crystal	space group	method	net magnetic moment μ [Bohr magnetons per atom]
TiV2C3	C2/m	r2SCAN	0.00
ReSeS (rhenium sulfide selenide)	#15	vdW-DF-cx	0.00
Pt$_{2}$Te	#194	r2SCAN	0.00
Ag2Ni2(TeO3)3	R3	r²SCAN+U	0.00
NbTi$_{2}$N$_{4}$	#65	PBEsol	0.00
Be$_{5}$Si$_{3}$	#194	PBEsol	0.00
BaLaScZrO6	P21/m	LDA	0.00
W$_{5}$TeO$_{18}$	#147	r²SCAN+U	0.00